crystal, symmetry, case, theory, remark, result
cesium thallium molybdenum oxide CsTl3Mo2O8, "P-3m1, No. 164", -, r2SCAN+rVV10, -, volume 20.2 Å³/atom
strontium hafnium telluride Sr2HfTe4, "Pbam, No. 55", (201) surface plane, r2SCAN+rVV10, -, surface energy 0.43 J/m2
CaLaAlGeO6, "Pc, No. 7", -, DFT-r2SCAN, -, calculated least direct gap 4.62 eV
cerium nickel antimonide Ce4NiSb4, "I-42m, No. 121", -, DFT (LDA), -, bulk modulus 71 GPa
intermetallic YHfPd6, "P63/mmc, No. 194", -, DFT-r2SCAN, -, magnetic moment 0.00 μB/atom
intermetallic YbNiBi2, "P4/nmm, No. 129", -, DFT-PBEsol, -, density 11.64 g/cm³; states at Fermi level 0.65 per eV per atom
ruthenium niobium oxide Ru7Nb3O20, "Cmm2, No. 35", -, DFT-r2SCAN, -, formation energy -1.72 eV/atom
yttrium aluminum nitride YAl2N3, "Cmc21, No. 36", -, DFT-r2SCAN, -, bulk modulus 176 GPa
intermetallic LuSc2WRu4, "Fd-3m, No. 227", (211) surface plane, DFT-r2SCAN, -, surface energy 2.44 J/m2
cesium bismuth molybdenum oxide CsBiMo2O8, "Pccm, No. 49", -, DFT-r2SCAN, -, formation energy -2.06 eV/atom
Ba7Hf4Nb2O19, I4/mmm, -, DFT-r2SCAN, -, formation energy -3.45 eV/atom
barium holmium manganese oxide Ba5Ho8Mn4O21, "I4/m, No. 87", -, r2SCAN+U, -, shear modulus 63 GPa; Young's modulus 162 GPa
Mg3Ta2Mo2Si2N10, "P-3m1, No. 164", -, DFT-r2SCAN, -, magnetic moment 0.00 μB/atom
cesium niobium oxide CsNb3O8, "C2/m, No. 12", -, DFT-HSE06, -, calculated least direct gap 4.22 eV; calculated band gap with spin-orbit coupling 4.03 eV; density 4.57 g/cm³; energy above competing phases 19 meV/atom
KCuCO3, "Ibca, No. 73", -, DFT-r2SCAN, no self-trapped carrier was found, hole self-trapping energy 0.00 eV
zirconium zinc antimonide Zr5ZnSb2, "Pnma, No. 62", -, r2SCAN+rVV10, -, calculated band gap 0.00 eV
bismuth indium selenide Bi3In3Se8, "R-3m, No. 166", -, r2SCAN+rVV10, -, shear modulus 9 GPa; Young's modulus 25 GPa
barium yttrium copper selenide BaYCuSe3, "P21/m, No. 11", -, DFT-HSE06, -, calculated least direct gap 1.50 eV
barium lutetium telluride BaLu2Te4, "Pnma, No. 62", start: r²SCAN, G0W0@r2SCAN, -, least direct gap by G0W0 from r2SCAN 1.80 eV; excess of the least direct gap over the band gap by G0W0 from r2SCAN 0.00 eV
Sr2CoTaO6, Fm-3m, -, DFT-r2SCAN, -, shear modulus 120 GPa; Young's modulus 298 GPa
GdAg15Al7[BO3(OH)](BO4)7, "P1, No. 1", -, HSEsol, -, volume 10.6 Å³/atom
Zn2Ti4N3, P-3m1, -, DFT-r2SCAN, -, formation energy -1.37 eV/atom
KSiH3S, "C2/m, No. 12", -, r2SCAN+rVV10, -, hole self-trapping energy 0.85 eV; depth of the self-trapped hole's level 2.08 eV
GaAl2P3, Cmc21, -, DFT-HSE06, -, calculated least direct gap 2.87 eV; calculated band gap with spin-orbit coupling 2.42 eV